Calculated properties

Formula, Space group, Case, Method, Remark, Result
amorphous SiO2 with 4.1 OH per nm², -, "reaction O-H* + MoO2Cl2 → O-MoO2Cl* + HCl at a full inhibitor layer of acetic acid (bound by AcOH + OH* → C2H3O2* + H2O; 3.4 per nm²), less one molecule per cell,, 1.45 nm² cell, gas at 10 Pa", transition-state theory on ωB97M-V//r2SCAN+rVV10, not checked against measurements; one patch of a glass that a learned potential made; the separated products may be too high; the slab has a lower form; with estimated vibrations, Arrhenius-form activation energy for release of the gaseous product from the surface at 400 °C 0.34 eV; log10 of the rate coefficient for desorption of the gaseous product in s⁻¹ at 400 °C 12.9
"tetragonal (P42/nmc) HfO2 with Y on 6.25% of the cation sites, compensating vacancies on 1.56% of the O sites and uncompensated vacancies on 1.56% of the O sites", -, "stress-free, one quasi-random Hf30Y2O62 cell", r2SCAN meta-GGA, "not checked against measurements; the tetragonal cell is distorted, and is tetragonal only on average", "shortest edge length of the pseudo-cubic unit cell 5.086 Å; pseudocubic lattice parameter b_pc, with a_pc ≤ b_pc ≤ c_pc 5.100 Å; largest pseudocubic lattice parameter 5.178 Å"
gas-phase dissociative ionization e⁻ + GaMe3(OH2) → GaMe3⁺ + H2O + 2 e⁻, -, -, r2SCAN-D4//ωB97X-D3(BJ), not checked against measurements, thermodynamic threshold (T = 0 K) 8.76 eV
"amorphous HfO2 with 6.7 OH per nm², carrying the product of O-H* + RuO4 → O-RuO3(OH)*", -, "reaction RuO3(OH)* + H2 → (RuO3(OH)·H2)* (with its H-H bond parted), 1.19 nm² periodic slab, gas held at 10 Pa", transition-state theory on optB88-vdW//r2SCAN+rVV10, not checked against measurements; one patch of a glass that a learned potential made, "Arrhenius activation energy referenced to the adsorbed state at 250 °C 0.24 eV; log10 of the first-order rate constant for reaction of the adsorbed species, in s⁻¹, at 250 °C 8.5; log10 k_r (reverse reaction, k_r in s⁻¹) at 250 °C -14.6; decadic logarithm of the reaction probability per incident molecule at 250 °C -3.6"
"bare Mo(110) surface against an AlN(0001) surface with mixed NH2/NH3 termination, three NH2 for every NH3 on the top Al atoms", -, "initial uptake of MoO2Cl2 after the inhibitor ethanol (100 Pa; a layer with a one-molecule gap in each cell wherever it stays), P_prec = 10 Pa", transition-state theory on rev-vdW-DF2//r2SCAN+rVV10 (no better than guessing on published processes), "this method missed its lab check on sticking probabilities; first steps on ideal surfaces, not a film's selectivity; the limits are for a further step that takes 1 s or no time; this approach missed its lab check on selectivity; uptake on AlN is rough; uptake on Mo(110) is rough", "log10 uptake-rate ratio, Mo(110) over AlN, at 250 °C (lower bound) 3.9; log10 uptake-rate ratio, Mo(110) over AlN, at 400 °C (lower bound) 4.4; log10 uptake-rate ratio, Mo(110) over AlN, at 550 °C (lower bound) 4.6; upper end of the range of log10(rate on Mo(110) / rate on AlN) for uptake at 250 °C 7.1; upper end of the range of log10(rate on Mo(110) / rate on AlN) for uptake at 400 °C 6.8; upper end of the range of log10(rate on Mo(110) / rate on AlN) for uptake at 550 °C 6.6"
Al(C2H5)I adsorbed on Al-terminated γ-TiAl(110), -, -, RPBE//rev-vdW-DF2, "the same calculation in rev-vdW-DF2 missed its lab check; some starts fell apart, so it may be short-lived", "ΔE_f [Al(s), CH4(g), HI(g), H2(g) reference] -0.22 eV"
AlN, P63mc, "recoiling N atom, wurtzite structure, bonded to 4 Al, 192-atom cell at 0 K, kicked along [-1 0.57 0.43 0.55], 33° from pointing at a bonded neighbour, on a line that passes 1.0 Å from the Al atom 1.6 Å ahead", r2SCAN molecular dynamics, -, max. KE of any other atom (E_PKA = 11.9 eV) 2.6 eV; max. KE of any other atom (E_PKA = 17.2 eV) 3.5 eV; max. KE of any other atom (E_PKA = 18.8 eV) 3.7 eV; max. KE of any other atom (E_PKA = 20.6 eV) 3.9 eV
bare Cu(111) versus amorphous SiO2 with 4.1 OH per nm², -, "initial uptake of HfI4 after the inhibitor 3-hexyne (100 Pa; a layer with a one-molecule gap in each cell wherever it stays), precursor at 10 Pa", transition-state theory on rev-vdW-DF2//r2SCAN+rVV10 (no better than guessing on published processes), "this method missed its lab check on sticking probabilities; first steps on ideal surfaces, not a film's selectivity; one patch of a glass that a learned potential made; the reference surface relaxed to a lower form; the slab has a lower form; this approach missed its lab check on selectivity; uptake on Cu(111) may be too high", log10 of the relative uptake rate on Cu(111) versus SiO2 at 150 °C 0.0; log10 of the relative uptake rate on Cu(111) versus SiO2 at 250 °C 0.0; log10 of the relative uptake rate on Cu(111) versus SiO2 at 350 °C -0.8
"hexagonal MoSe2 (2H, P63/mmc) with 12.5% Nb occupancy of the Mo site (2.0×10²¹ Nb atoms/cm³)", -, "layered bulk crystal, periodic neutral dopants, pristine r2SCAN+rVV10 cell, no SOC", LAK on r2SCAN+rVV10 geometries, not checked against measurements, ratio of free-hole concentration to dopant concentration 1
Rh2Si, Pnma, Rh_i, PBEsol + transition-state theory with r2SCAN vibrations, the same calculation in r2SCAN missed its lab check on diffusion in compounds, base-10 logarithm of the c-axis defect diffusivity in cm²/s at 300 °C -6.2
"amorphous multicomponent oxide with In, Ga and Zn cations in a mole ratio of 1:3:2", -, "O atom (bonded to 2 Ga and 1 Zn; 3.62 Å from the defect) (the lower in coupling of 2 such) at interstitial H (charge -1; as a hydroxyl; nearest metals Ga at 2.4 Å, Zn at 2.6 Å, In at 2.9 Å, Zn at 3.0 Å and Zn at 3.0 Å)", LAK on r2SCAN geometries, "such values missed their lab check; a learned potential made the glass; metals trap two of the electrons, and in HSE06 such forms are almost never as stable as charge +1; includes a lasting rearrangement of the glass", ¹⁷O NMR quadrupolar coupling parameter C_Q 4.26 MHz
NiCl2(10-14) slab, -, "reaction Ni* + Cl* + H2(g) → NiH* + HCl(g) at a top Ni atom (originally bonded to 5 Cl), lateral cell area of 1.44 nm²", r2SCAN+rVV10, not checked against measurements; a state may be metastable, ΔE_rxn for the ligand-uptake step 1.92 eV
amorphous Al2O3 surface with an OH density of 7.2 nm⁻², -, "reaction MoF6 → MoF5* + F* at a full inhibitor layer of (dimethylamino)trimethylsilane (bound by SiMe3(NMe2) + H* → SiC3H9* + C2H7N; 2.7 per nm²), 1.11 nm² periodic slab, gas held at 10 Pa", transition-state theory on r2SCAN+rVV10, not checked against measurements; one patch of a glass that a learned potential made; the slab has a lower form; with estimated vibrations, "log10 of the net rate per site in s⁻¹ at 250 °C, ignoring competing reactions -18.3; log10 of the net rate per site in s⁻¹ at 400 °C, ignoring competing reactions -14.5; log10 of the net rate per site in s⁻¹ at 550 °C, ignoring competing reactions -12.3"
reaction Ru(chd)(CO)3* → Ru(chd)(CO)2* + CO* on Ru/Si-terminated CsCl-type RuSi(110) precovered with 12.9 Si per nm², -, "1.7 nm² cell, chd: 1,3-cyclohexadiene", r2SCAN+rVV10//rev-vdW-DF2, the same calculation in rev-vdW-DF2 missed its lab check on clean surfaces' barriers; the clean surface's value is doubtful; it binds differently on the clean surface, "change in apparent activation energy relative to the clean surface, both measured from the gas phase 0.70 eV"
gas-phase reaction CH2CCHC(CH2)OH → CH2CCHC(CH2)O + H, -, -, ωB97M(2)//PBE0-D3(BJ), not checked against measurements, 298 K enthalpy of reaction 352.6 kJ/mol
monoclinic ZrO2, P21/c, "Mg on Zr's site, charge -1, spin 1/2, about C1 symmetry, nucleus: Zr with 7 O at 2.05 to 2.25 Å, 2.25 Å from the atom with the most spin", HSE06 hybrid DFT, this charge is never the stable one, quadrupole interaction constant eQV_zz/h for zirconium-91 -29.1 MHz; EFG asymmetry parameter η 0.30; site spin magnetisation (Voronoi-cell integration) -0.013 electrons; spin-up minus spin-down s occupation in the atom's PAW sphere -0.002 electrons; atomic p spin population ρ_p (PAW sphere) -0.001 electrons; d contribution to the site's PAW-sphere spin magnetisation -0.009 electrons
amorphous HfAl2O5, -, "reaction Hf-O + H2O → Hf-OH + H-O of one molecule with one Hf-O bond, at one 2.23 Å bond picked as typical, with the attacked Hf bonded to 5 O, and the leaving O to 1 Al and 2 Hf at angles of 100° and 140° to the bond", r2SCAN on r2SCAN+rVV10 geometries, the same calculation in r2SCAN+rVV10 missed its lab check on reaction energies; a learned potential made the glass; other bonds change too; the search is unsure in glasses with a metal; the molecule falls apart with no barrier, overall reaction energy from the free gas molecule and guest-free glass to the product (negative if downhill) 0.42 eV
N2 as a molecular interstitial in an amorphous oxide with cation composition In:Zn = 5:1, -, "E_C − E_F = 0 eV, reference: N2(g)", HSE06 hybrid DFT, a learned potential made the glass; not checked against measurements; without dispersion, formation energy SD over void-adjacent sites (net charge 0) 0.38 eV
elemental silicon, -, "Au_Si, spin magnetic moments of 2 and 1 μB in charge states +1 and 0, respectively", r2SCAN meta-GGA, "the spin is unsure; a lower electronic state was found; from an extrapolated curve; such barriers missed their lab check, and real ones can be far lower", "classical activation energy for hole capture at charge 0, from the CC diagram 0.00 eV"
"ZrCl4 adsorbed on bare Ge(100), with buckled dimers (p(2×2))", -, "coverage 0.78 per nm², intact", ωB97M-V//r2SCAN+rVV10, the same calculation in r2SCAN+rVV10 missed its lab check, adsorption energy (negative if bound) -1.45 eV
gas-phase dissociative ionization e⁻ + Hf(NMe2)2(OH) → Hf(NMe2)2 + OH⁺ + 2 e⁻, -, -, PBE0-D3(BJ)//ωB97X-D3(BJ), not checked against measurements, thermodynamic threshold (T = 0 K) 18.39 eV
the reaction CH3CH2OH* + F* → CH3CH2O* + HF* on Rh(111), -, -, harmonic transition-state theory on r2SCAN+rVV10//rev-vdW-DF2, the same calculation in rev-vdW-DF2 missed its lab check on barriers; a lower minimum lies just before the saddle; the slab's lower magnetic state isn't used, base-10 logarithm of the per-site forward rate constant in s⁻¹ at 200 °C and unit coverages 11.6; base-10 logarithm of the per-site forward rate constant in s⁻¹ at 300 °C and unit coverages 11.9; base-10 logarithm of the per-site forward rate constant in s⁻¹ at 400 °C and unit coverages 12.2
gaseous HfCp(OH)3⁻, -, "doublet, anion of: (cyclopentadienyl)trihydroxohafnium", ωB97X-D3(BJ), the ion is at best metastable, shortest central atom–ligand distance d(Hf–C) 2.545 Å; center-to-ligand d_max(Hf–C) 2.627 Å; shortest central atom–ligand distance d(Hf–O) 2.049 Å; center-to-ligand d_max(Hf–O) 2.085 Å; lowest value of ∠Cp_cent–Hf–O 100 deg; Cp-Hf-O angle (max.) 169 deg
bixbyite indium sesquioxide, -, "O_i-Ti_In complex, charge 0, spin 1/2, on the In site with 6 O at a mean 2.19 Å, about C1 symmetry, nucleus: In with 6 O at 2.13 to 2.21 Å, 2.15 Å from the atom with the most spin", HSE06 hybrid DFT, this charge is never the stable one; the isotropic part lacks core polarization, smallest-magnitude principal component of the indium-115 hyperfine interaction -47.8 MHz; intermediate-magnitude principal value of the ¹¹⁵In hyperfine tensor -48.6 MHz; principal ¹¹⁵In hyperfine coupling constant of largest magnitude -52.7 MHz